DFT results

Ca2PtPd3Al4 in P-4m2 / HSE12s / density of states within about 0.4 eV of the Fermi level: 0.383 states/eV per atom